Computed values

PBEsol gives LaRu3Pb2 [P6/mmm] (at 6 GPa) a mean density of states in a window of roughly ±0.2 eV centred on EF of 1.121 states/eV per atom, a spin polarisation near the Fermi level of -9.91 % and a maximum local spin moment of 0.160 μB.
revPBE predicts that RhCuAl4 [I422] (uniaxial strain ε = +1.2% along [001]) (remark: doubtful) has a mean density of states in a window of roughly ±0.2 eV centred on EF of 0.383 states/eV per atom.
PBEsol gives a sheet of VSSe a mean density of states in a window of roughly ±0.2 eV centred on EF of 0.491 states/eV per atom, a spin polarisation near the Fermi level of -10.79 %, an average in-plane Young's modulus of the sheet of 88.07 N/m and a maximum local spin moment of 0.726 μB.
LDA gives SrZrC2I2 [Cm] a mean density of states in a window of roughly ±0.2 eV centred on EF of 0.357 states/eV per atom.
LDA gives Co3NiTe4 [P2/m] (constrained to the Co3PdTe4 lattice) a mean density of states in a window of roughly ±0.2 eV centred on EF of 1.001 states/eV per atom and a maximum local spin moment of 0.000 μB.
PBE gives BiNb2SbS4 [P-3m1] (+0.5% isotropic strain within the (0001) plane) a mean density of states in a window of roughly ±0.2 eV centred on EF of 0.231 states/eV per atom, a strain energy of 0.533 meV atom⁻¹ and a mean biaxial stress (tension positive) of 0.959 GPa.
optB86b-vdW gives bcc Ti a mean density of states in a window of roughly ±0.2 eV centred on EF of 2.197 states/eV per atom, a mean magnitude of the group velocity on the Fermi surface of 3.044 10⁵ m/s, a single-crystal elastic constant C11 of 99.62 GPa, a single-crystal elastic constant C12 of 119.3 GPa and a single-crystal elastic constant C44 of 38.29 GPa.
SCAN predicts that TiVCN [R3m] has a mean density of states in a window of roughly ±0.2 eV centred on EF of 0.419 states/eV per atom and a mean magnitude of the group velocity on the Fermi surface of 4.295 10⁵ m/s.
PBE gives La2Ni2Ga3Al [Amm2] (under biaxial strain of +3% in the (010) plane, other dimensions fixed) a mean density of states in a window of roughly ±0.2 eV centred on EF of 0.746 states/eV per atom, a strain energy of 21.39 meV atom⁻¹ and a mean biaxial stress (tension positive) of 5.196 GPa.
vdW-DF-C09 predicts that ordered Mg0.25Hg0.75 [Pm-3m] has a mean density of states in a window of roughly ±0.2 eV centred on EF of 0.294 states/eV per atom and a mean magnitude of the group velocity on the Fermi surface of 13.23 10⁵ m/s.
PBEsol predicts that Ta2MoVC4 [R-3m] has a mean density of states in a window of roughly ±0.2 eV centred on EF of 0.370 states/eV per atom.
r²SCAN predicts that ordered Sn0.5Ge0.5 [P2/c] has a mean density of states in a window of roughly ±0.2 eV centred on EF of 0.434 states/eV per atom.